crystal  symmetry  system  theory  theoretical band gap [eV]
MgMnSe2  P-4m2  -  HSE06  2.56
chromium palladium carbide (Cr2Pd2C)  No. 166  (10-11)-oriented surface, 9.6 Å film  HSEsol  0.00
La-Pt-Ni-Sn compound La3Pt2NiSn3  -  thin film exposing the (10-10) face, about 13 Å thick (on the ordered crystal's own axes)  HSE06  0.00
La3Pd3Ge  -  (010) film, about 9 Å thick (on the ordered crystal's own axes), with Lu for the outermost La  HSE06  0.00
Rb2LiRhH6  P-3m1  -  HISS  5.14
TiGeTe4  No. 36  freestanding sheet, 2 layers  HSE06+D3(BJ)  0.97
Y-Cu-Ga compound Y5Cu4Ga  No. 123  -  HSE12s  0.00
U2W  I4/mmm  -  HSE12s  0.00
Sr2AuSb  Fm-3m  (110) surface, 5.5 Å film  HSE06  0.71
ZrPtSe2Te2  Cm  sheet, 1 layer  HSEsol  0.75
Ir-Rh compound Ir5Rh4  No. 71  (001)-oriented surface, 22.8 Å film  OFR2  0.00
magnesium cadmium zinc sulfide (Mg2Cd2ZnS5)  No. 44  (100)-oriented surface, 6.0 Å film  HSE12s+SOC  3.20
Ti-Ag compound Ti2Ag  No. 139  (100)-oriented surface, 4.4 Å film  LDA  0.00
Sb4SiS8  No. 216  -  TPSSh  1.56
Pd2Pt2Ni4Si3Ge  No. 6  -  PBEsol  0.00
BiF2Cl  No. 63  (001)-oriented surface, 10.8 Å film  HSEsol  4.44
lanthanum gold aluminum silicide (La3AuAl3Si2)  No. 189  (10-10)-oriented surface, 12.5 Å film  HSE06  0.00
CaCu2Ge  P63/mmc  (10-10) surface, 3.6 Å film  HSEsol  0.00
Hg2SeTe  P-4m2  (100) surface, 20.2 Å film  HISS+SOC  0.53
Zr2NbCN2  No. 139  (110)-oriented surface, 9.0 Å film  HSE06  0.00
Pt-Cu compound Pt3Cu  No. 123  (110)-oriented surface, 3.9 Å film  PBEsol  0.00
Cd4Hg2MgZnTe8  No. 1  -  HSE06  1.25
sodium indium sulfide (Na5InS4)  No. 11  (100)-oriented surface, 13.4 Å film  PBEsol  1.79
Sc-Pt-Ag compound Sc3Pt2Ag3  No. 189  (10-10)-oriented surface, 18.8 Å film  HSEsol  0.00
Ga2NP  -  thin film exposing the (110) face, about 9 Å thick (on the ordered crystal's own axes), with Sb for the outermost P  sX-LDA  1.82
zirconium tungsten carbide (Zr2W2C3)  No. 166  (11-20)-oriented surface, 4.7 Å film  HSE12s  0.00
ZrSn4S2Se8  No. 8  freestanding sheet, 1 layer  HSE06+D3(BJ)  1.00
zirconium tantalum germanide (Zr2TaGe2)  No. 127  (101)-oriented surface, 9.9 Å film  HISS  0.00
Hf-Zr-In compound HfZr5In6  No. 71  (001)-oriented surface, 6.6 Å film  HSE06  0.00
BaPbCu4O4  I-4m2  -  HSE06  2.50
Y2Sc6SbAs7  Imm2  -  HSE06  0.00
strontium tin sulfide (Sr2SnS3)  No. 15  (001)-oriented surface, 4.0 Å film  HSE06  1.56